Computed values

The etch step (*Si)GeH3 + *Ge-H → *Si + *Ge + GeH4(g) (GeH4 leaving, with a neighbour's H; once the site has reacted with 2 H2) on H-terminated Si₀.₅Ge₀.₅(100)-(2×1) with one H per dimer atom (at the Ge that starts bonded to H at 1.53, H at 1.53, H at 1.54 and Si at 2.40 Å, whose 2.40 Å bond breaks, 1.22 nm² cell) was studied in transition-state theory on r2SCAN+rVV10 (remark: this method missed its lab check on barriers; one random arrangement of the alloy), where its log10 of the rate constant of crossing the barrier in s⁻¹ (25 °C) equals -14.4, its log10 of the rate constant of crossing the barrier in s⁻¹ (250 °C) equals -2.3 and its log10 of the rate constant of crossing the barrier in s⁻¹ (600 °C) equals 4.2.